Boltzmann equation in r2SCAN run on zinc-blende CdTe finished: proportion of κL due to wave-like phonon tunnelling at room temperature (Boltzmann equation, r2SCAN) = 1.84 %, highest-to-lowest directional ratio of lattice thermal conductivity κl at room temperature obtained by solving the BTE with r2SCAN force constants = 1.00, smallest principal value of the lattice thermal conductivity tensor at room temperature from the Boltzmann transport equation with r²SCAN = 6.04 W m⁻¹ K⁻¹, average phonon linewidth-to-frequency ratio at room temperature from the Boltzmann transport equation with r2SCAN = 2.70 %, directionally averaged lattice contribution to the thermal conductivity at room temperature (DFT, r2SCAN) = 6.04 W m⁻¹ K⁻¹ [observed: thermal conductivity = 6.3 W/(m K)]